First-principles data

Calculations on MnCo3Pt2Ni2 (P-4m2, No. 115) (at p = 16 GPa) with r2SCAN+rVV10 yield a computed bandgap energy of 0.0 eV.